Within r²SCAN+rVV10, MgSO3·5H2O (P1) (species: H2O, start: crystal) is found to have a mass that it can give off as H2O of 46.3 %.